YGe₂SbTe₅ [P3m1], P3m1 ordering, 10% unlike pairs | rVV10 | E_f -0.40 eV per atom
Sr₂TiNbO₆ [P4/mmm] | SevenNet-0 (machine-learned potential) | volume 13.0 A^3/atom
Y₂Ge₂O₅ [P3̄m1], same cell size and shape as Sc₂Ge₂O₅ | rVV10 | average nearest-neighbour interatomic distance 2.248 Å | average distance from the Y site to its 3 nearest neighbors 2.096 Å
cobalt monogermanide [Pnma] | DFT-PBE | E_f -0.12 eV per atom
Ta₂Mo₂Se₇Te [P3m1] | DFT (LDA) | density of states N(E) averaged over approximately EF ± 0.4 eV 0.365 states/eV per atom
Mg₄Zn₃O₇ [R3̄m], R3̄m ordering, 14% unlike pairs | DFT-PBEsol | volume 9.5 A^3/atom
β-gallium(III) oxide, biaxially strained by +3% in the (001) plane | MACE-MPA-0 (machine-learned potential) | E_strain 18.54 meV atom⁻¹ | mean in-plane stress (negative in compression) 8.770 GPa
TaTiC [P3m1] | DFT (r2SCAN) | volume 13.4 A^3/atom